Computed values

HSE06 predicts that Nb2V2Si3 (C2/m) (remark: without LO-TO splitting) has a top optical phonon of 463 cm⁻¹.
PET-OMat-S (machine-learned potential) predicts that NaAlS2 (No. 166) (remark: without LO-TO splitting) has a top optical phonon of 439 cm⁻¹.
MACE-MPA-0 (machine-learned potential) gives Ge3Si3C8 (No. 160) (remark: without LO-TO splitting) a top optical phonon of 898 cm⁻¹.
MACE-MPA-0 (machine-learned potential) gives Fe2Pd8Ni (No. 12) (remark: without LO-TO splitting) a top optical phonon of 211 cm⁻¹.
BEEF-vdW gives SbAsTe3 (No. 12) (remark: without LO-TO splitting) a top optical phonon of 176 cm⁻¹.
PBEsol predicts that Sc2PdGa2 (No. 127) (remark: without LO-TO splitting) has a top optical phonon of 297 cm⁻¹.
r2SCAN predicts that Rb2SrF2I2 (No. 139) (remark: without LO-TO splitting) has a top optical phonon of 285 cm⁻¹.
EAM (force field) gives WPd7 (No. 225) (remark: without LO-TO splitting) a top optical phonon of 208 cm⁻¹.
SevenNet-0 (machine-learned potential) gives IrNi2AgO6 (R3) (remark: without LO-TO splitting) a top optical phonon of 578 cm⁻¹.
CHGNet 0.3.0 (machine-learned potential) predicts that Mg2MoO5 (No. 5) (remark: without LO-TO splitting) has a top optical phonon of 715 cm⁻¹.
SevenNet-l3i5+D3(BJ) (machine-learned potential) gives MgCdBe2S4 (No. 156) (remark: without LO-TO splitting) a top optical phonon of 654 cm⁻¹.
MACE-MPA-0 (machine-learned potential) gives NbPt6Sn (P4/mmm) (remark: without LO-TO splitting) a top optical phonon of 199 cm⁻¹.
PET-MAD-S 1.6 (machine-learned potential) predicts that Rb2LiCdF6 (No. 225) (remark: without LO-TO splitting) has a top optical phonon of 418 cm⁻¹.
PET-OMat-S (machine-learned potential) predicts that U2Fe2Ga (No. 127) (remark: without LO-TO splitting) has a top optical phonon of 196 cm⁻¹.
PET-OMat-S+D3(BJ) (machine-learned potential) predicts that C9H5N (No. 2) (at a pressure of 2 GPa) (remark: without LO-TO splitting) has a top optical phonon of 3160 cm⁻¹.
PBEsol predicts that PdCoIn4 (No. 123) (remark: without LO-TO splitting) has a top optical phonon of 196 cm⁻¹.
MACE-MPA-0 (machine-learned potential) gives InAlB2Sb4 (No. 121) (remark: doubtful: it relaxed to a cell whose proportions differ from the given one's by over 8%; without LO-TO splitting) a top optical phonon of 427 cm⁻¹.
EAM (force field) gives Ni3Au (No. 221) (remark: without LO-TO splitting) a top optical phonon of 249 cm⁻¹.
PET-OMat-S+D3(BJ) (machine-learned potential) predicts that C13H12N2O2 (No. 2) (at a pressure of 2 GPa) (remark: without LO-TO splitting) has a top optical phonon of 3150 cm⁻¹.
EAM (force field) predicts that CoAu5 (No. 12) (remark: without LO-TO splitting) has a top optical phonon of 176 cm⁻¹.
PBEsol gives LiCuSO4 (No. 82) (remark: without LO-TO splitting) a top optical phonon of 1033 cm⁻¹.
PET-OMAD-S (machine-learned potential) gives Sc4Pd4Cu4Ga2AlIn (No. 121) (remark: without LO-TO splitting) a top optical phonon of 288 cm⁻¹.
MACE-MPA-0 (machine-learned potential) gives MgCdMn2Te4 (No. 160) (remark: not the ground state; without LO-TO splitting) a top optical phonon of 244 cm⁻¹.
vdW-DF2 predicts that Sr3MgO (Pm-3m) (remark: without LO-TO splitting) has a top optical phonon of 191 cm⁻¹.